First-principles data

r2SCAN gives amorphous 62.3SiO2·11.4Y2O3·18TiO2·8.4Al2O3 (remark: a learned potential made the glass) a static dielectric constant of 8.616. r2SCAN gives amorphous Mo50Si32Ta18 (remark: a learned potential made the glass; this method failed its lab check) a total thermal conductivity (600 K) of 9.16 W/(m K). HSE06 predicts that amorphous Ga14Sb6Te46.4Se33.6 (remark: a learned potential made the glass) has a calculated gap without tail states of 1.309 eV. r2SCAN predicts that B_Hf in amorphous Hf33.33O66.67 (mean over sites, Fermi level at the valence band's top, against α-rhombohedral B and hcp Hf) (remark: the same calculation in HSE06 failed its lab check; a learned potential made the glass) has a formation energy (charge 0) of 6.37 eV and a formation energy (charge -1) of 6.80 eV.